Calculated properties

[a mean-field microkinetic model on r²SCAN+rVV10//rev-vdW-DF2 (worse than guessing on published processes)] thermal ALD Cu on Cu(111), pulse sequence [CuI]3 → (CH3)3CNH2, doses: 10 Pa for 2 s then 100 Pa for 10 s, with 5 s purges (remark: this model missed its lab check; growth may be false or begin too cold, as the functionals may put it too far downhill; no growth of Cu): net Cu growth per cycle (100 °C) = 0.00 atoms/nm², net Cu growth per cycle (200 °C) = 0.00 atoms/nm², net Cu growth per cycle (300 °C) = 0.00 atoms/nm²